First-principles data

ordered Si0.5Ge0.5 (space group I-4m2, no. 119) was studied in PW91, where its mean atomic volume equals 22.1 Å^3/atom.

Within DFT (PBEsol), CaMn2Sb2 (space group P-3m1, no. 164) (under biaxial strain of -2.4% in the (0001) plane) is found to have a mean atomic volume of 23.6 Å^3/atom.

BaSrHfTiO6 (space group F-43m) was studied in PET-MAD-S 1.6 (machine-learned potential), where its mean atomic volume equals 13.3 Å^3/atom.

Within PET-MAD-S 1.6 (machine-learned potential), GaInN2 (space group R-3m) is found to have a mean atomic volume of 11.0 Å^3/atom.